When InSbSeS$_{2}$ [#11] is calculated with r2SCAN+rVV10, the electron mass within layers is 0.29 m_e, the electron density of states mass is 1.1 m_e, the effective density of conduction states at 300 K is 3e+19 per cm³, the distance to the next conduction band is 0.45 eV, the hole mass is 0.53 m_e and the hole mass within layers is 0.50 m_e.